{"compound": "amorphous SiO₂ surface with 4.1 OH groups per square nanometer", "system": "reaction O-H* + SiMe3(NHSiMe3) → O-SiMe2(NHSiMe3)* + CH4 (first ligand exchange), 1.45 nm² cell", "method": "transition-state theory on HSE06-D3(BJ)//r²SCAN+rVV10 with a CCSD(T) cluster correction", "remark": "r2SCAN+rVV10 missed its lab check on barriers; one patch of a glass that a learned potential made", "base-10 log of the elementary-step rate constant, in s⁻¹, from the adsorbed initial state at 100 °C": -8.9, "base-10 log of the elementary-step rate constant, in s⁻¹, from the adsorbed initial state at 200 °C": -4.1, "base-10 log of the elementary-step rate constant, in s⁻¹, from the adsorbed initial state at 300 °C": -1.0, "base-10 log of the elementary-step rate constant, in s⁻¹, from the adsorbed initial state at 400 °C": 1.2}
{"compound": "Si(001)-(2×1):H surface, apart from the reacting sites", "system": "reaction PH2* + H* → PH* + H2(g) (elimination from an adsorbed fragment; the group's H leaves with the other site's H, and its P atom bonds to that site) at the two atoms of one dimer (Si-PH2 and Si-H), 2.36 nm² cell", "method": "transition-state theory on HSE06-D3(BJ)//r²SCAN+rVV10", "remark": "not checked against measurements; a spin crossing wasn't calculated", "common logarithm of the reaction rate constant over the barrier (s⁻¹) at T = 400 °C": -4.0, "common logarithm of the reaction rate constant over the barrier (s⁻¹) at T = 600 °C": 0.2, "common logarithm of the reaction rate constant over the barrier (s⁻¹) at T = 800 °C": 2.9, "common logarithm of the reaction rate constant over the barrier (s⁻¹) at T = 1000 °C": 4.7}
{"compound": "bare Ge(100), with buckled dimers (p(2×2))", "system": "reaction HfCl4 → HfCl3* + Cl* (dissociative adsorption), 1.28 nm² cell", "method": "transition-state theory on HSE06-D3(BJ)//r²SCAN+rVV10", "remark": "r2SCAN+rVV10 missed its lab check on barriers", "log10[k(100 °C)/s⁻¹], starting from the adsorbed state": 10.6, "log10[k(200 °C)/s⁻¹], starting from the adsorbed state": 11.1, "log10[k(300 °C)/s⁻¹], starting from the adsorbed state": 11.3, "log10[k(400 °C)/s⁻¹], starting from the adsorbed state": 11.5}
{"compound": "hydroxylated wurtzite ZnO(0001), with 5.6 bridging OH per nm²", "system": "reaction O-GaMe2* + H2O → O-GaMe(OH)* + CH4 (co-reactant's ligand exchange; following O-H* + GaMe3 → O-GaMe2* + CH4; the grafted Ga is bonded to one O and one OH of the surface), 1.08 nm² cell", "method": "transition-state theory on RPBE//r²SCAN+rVV10", "remark": "r2SCAN+rVV10 missed its lab check on barriers; the barrier may be largely the molecule's release from another site; the polar slab has an unscreened field", "log10[k(400 °C)/s⁻¹], starting from the adsorbed state": 4.5}
{"compound": "otherwise H-passivated 4H-SiC(0001̄) surface with bilayer-high steps", "system": "reaction PH2* → PH* + H* (decomposition of an adsorbed fragment; the group's H moves to a surface Si atom that is two bonds from its site) at two neighbouring atoms of a step's edge (Si-PH2 and bare Si), 2.62 nm² cell", "method": "transition-state theory on rev-vdW-DF2//r²SCAN+rVV10", "remark": "r2SCAN+rVV10 missed its lab check on barriers", "common logarithm of the reaction rate constant over the barrier (s⁻¹) at T = 1100 °C": 11.8, "common logarithm of the reaction rate constant over the barrier (s⁻¹) at T = 1350 °C": 12.0, "common logarithm of the reaction rate constant over the barrier (s⁻¹) at T = 1600 °C": 12.1}
{"compound": "hydroxylated α-Al2O3(0001), with 15.3 bridging OH per nm²", "system": "reaction O-H* + O-ZrCl3* → (O)2ZrCl2* + HCl (later ligand exchange; following O-H* + ZrCl4 → O-ZrCl3* + HCl; the grafted Zr is bonded to one O and two OH of the surface), 1.37 nm² cell", "method": "transition-state theory on ωB97M-V//r²SCAN+rVV10", "remark": "r2SCAN+rVV10 missed its lab check on barriers; other bonds change too; the products lie above the transition state", "common logarithm of the reaction rate constant over the barrier (s⁻¹) at T = 100 °C": -8.3, "common logarithm of the reaction rate constant over the barrier (s⁻¹) at T = 200 °C": -3.7, "common logarithm of the reaction rate constant over the barrier (s⁻¹) at T = 300 °C": -0.7, "common logarithm of the reaction rate constant over the barrier (s⁻¹) at T = 400 °C": 1.4}
{"compound": "β-Si₃N₄(0001) terminated with 6.0 NH₂ and 6.0 NH groups per nm²", "system": "reaction N-MoCl4* + NH3 + NH3 → N-MoCl3(NH2)* + NH3·HCl (co-reactant's ligand exchange; following N-H* + MoCl5 → N-MoCl4* + HCl; the grafted Mo is bonded to one N of the surface; one surface proton has also moved), 1.50 nm² cell", "method": "transition-state theory on r²SCAN+rVV10", "remark": "this method missed its lab check on barriers; the products lie above the transition state; the saddle may be that of another motion", "log10[k(100 °C)/s⁻¹], starting from the adsorbed state": -1.2, "log10[k(200 °C)/s⁻¹], starting from the adsorbed state": 1.5, "log10[k(300 °C)/s⁻¹], starting from the adsorbed state": 3.2, "log10[k(400 °C)/s⁻¹], starting from the adsorbed state": 4.5}
{"compound": "Pt(111) with 0.9 F/nm² on the terrace", "system": "etch step *PtF4 + *F → PtF5(g) (the Pt is an adatom, and takes F from the terrace), 1.07 nm² cell", "method": "transition-state theory on r²SCAN+rVV10", "remark": "not checked against measurements; its electronic state is in doubt; the products lie above the transition state", "lg k from the beginning of the path, k in s⁻¹, at 25 °C": -4.9, "lg k from the beginning of the path, k in s⁻¹, at 250 °C": 2.5, "lg k from the beginning of the path, k in s⁻¹, at 600 °C": 6.4}
{"compound": "bare Ru(0001)", "system": "reaction F* + H* → HF (ligand's removal by adsorbed hydrogen; following HF → F* + H*), 1.01 nm² cell", "method": "transition-state theory on RPBE//r²SCAN+rVV10", "remark": "not checked against measurements", "common logarithm of the reaction rate constant over the barrier (s⁻¹) at T = 100 °C": 0.1, "common logarithm of the reaction rate constant over the barrier (s⁻¹) at T = 200 °C": 3.0, "common logarithm of the reaction rate constant over the barrier (s⁻¹) at T = 300 °C": 4.9, "common logarithm of the reaction rate constant over the barrier (s⁻¹) at T = 400 °C": 6.2}
{"compound": "clean Ge/Si(001)-(2×1) surface with three Ge layers on top", "system": "reaction Si2H6(g) → Si2H5* + H* (dissociative adsorption) at the two atoms of one dimer (bare Ge and bare Ge), 2.36 nm² cell", "method": "transition-state theory on rev-vdW-DF2//r²SCAN+rVV10", "remark": "r2SCAN+rVV10 missed its lab check on barriers", "log10[k(800 °C)/s⁻¹], starting from the adsorbed state": 9.2, "log10[k(1000 °C)/s⁻¹], starting from the adsorbed state": 9.6}
{"compound": "amorphous InGaZnO₄ with a surface OH concentration of 6.9 per nm²", "system": "reaction O-H* + O-Ta(NMe2)4* → (O)2Ta(NMe2)3* + HNMe2 (later ligand exchange; following O-H* + Ta(NMe2)5 → O-Ta(NMe2)4* + HNMe2; the grafted Ta is bonded to two O of the surface), 1.16 nm² cell", "method": "transition-state theory on rev-vdW-DF2//r²SCAN+rVV10", "remark": "r2SCAN+rVV10 missed its lab check on barriers; a higher saddle may lie on the way; one patch of a glass that a learned potential made; the products lie above the transition state", "common logarithm of the reaction rate constant over the barrier (s⁻¹) at T = 100 °C": 0.1, "common logarithm of the reaction rate constant over the barrier (s⁻¹) at T = 200 °C": 2.6, "common logarithm of the reaction rate constant over the barrier (s⁻¹) at T = 300 °C": 4.3, "common logarithm of the reaction rate constant over the barrier (s⁻¹) at T = 400 °C": 5.4}
{"compound": "hydroxylated monoclinic ZrO2(001), with 7.5 bridging OH per nm²", "system": "reaction O-H* + HfCp(NMe2)3 → O-Hf(C5H5)(NMe2)2* + HNMe2 (first ligand exchange), 1.07 nm² cell", "method": "transition-state theory on rev-vdW-DF2//r²SCAN+rVV10", "remark": "r2SCAN+rVV10 missed its lab check on barriers; crowded by its periodic images", "base-10 log of the elementary-step rate constant, in s⁻¹, from the adsorbed initial state at 100 °C": 10.7, "base-10 log of the elementary-step rate constant, in s⁻¹, from the adsorbed initial state at 200 °C": 10.9, "base-10 log of the elementary-step rate constant, in s⁻¹, from the adsorbed initial state at 300 °C": 11.1, "base-10 log of the elementary-step rate constant, in s⁻¹, from the adsorbed initial state at 400 °C": 11.2}
{"compound": "bare Mo(110) facet", "system": "reaction WCl4* → WCl3* + Cl* (further dissociation; following WCl5 → WCl4* + Cl*; the grafted W is bonded to four Mo of the surface), 1.12 nm² cell", "method": "transition-state theory on rev-vdW-DF2//r²SCAN+rVV10", "remark": "not checked against measurements", "common logarithm of the reaction rate constant over the barrier (s⁻¹) at T = 100 °C": 10.1, "common logarithm of the reaction rate constant over the barrier (s⁻¹) at T = 200 °C": 10.5, "common logarithm of the reaction rate constant over the barrier (s⁻¹) at T = 300 °C": 10.8, "common logarithm of the reaction rate constant over the barrier (s⁻¹) at T = 400 °C": 11.0}
{"compound": "RuAl(110) with 4.0 Cl per nm² on its terrace", "system": "etch step *AlCl2 + *Cl → AlCl3(g) (the Al is an adatom, and takes Cl from the terrace), 1.00 nm² cell", "method": "transition-state theory on rev-vdW-DF2//r²SCAN+rVV10", "remark": "not checked against measurements; its electronic state is in doubt; r2SCAN+rVV10's magnetism here may be an artefact; the products lie above the transition state", "log10(k [s⁻¹]) of the activated step at 25 °C": 8.2, "log10(k [s⁻¹]) of the activated step at 250 °C": 10.1, "log10(k [s⁻¹]) of the activated step at 600 °C": 11.1}
{"compound": "bare monoclinic HfO2(-111)", "system": "ligand transfer O* + SO2Cl2 → O-SO2Cl* + Cl*, which hands Cl to a top Hf atom (originally bonded to 6 O), 1.31 nm² cell", "method": "transition-state theory on ωB97M-V//r²SCAN+rVV10", "remark": "not checked against measurements; the barrier may be largely the molecule's release from another site; the ligand ends on another atom", "log10 of the kinetic constant in s⁻¹ for the adsorbed molecule passing over the barrier at 150 °C": 6.8, "log10 of the kinetic constant in s⁻¹ for the adsorbed molecule passing over the barrier at 250 °C": 7.9, "log10 of the kinetic constant in s⁻¹ for the adsorbed molecule passing over the barrier at 350 °C": 8.6}
{"compound": "otherwise clean GaAs(001)-β2(2×4)", "system": "reaction Cl* + H* → HCl(g) (recombinative desorption) at a threefold atom at the trench's edge and the dimer atom that it bears (Ga-Cl and As-H), 2.55 nm² cell", "method": "transition-state theory on rev-vdW-DF2//r²SCAN+rVV10", "remark": "r2SCAN+rVV10 missed its lab check on barriers; the products lie above the transition state", "common logarithm of the reaction rate constant over the barrier (s⁻¹) at T = 400 °C": 5.3, "common logarithm of the reaction rate constant over the barrier (s⁻¹) at T = 550 °C": 6.7, "common logarithm of the reaction rate constant over the barrier (s⁻¹) at T = 700 °C": 7.7}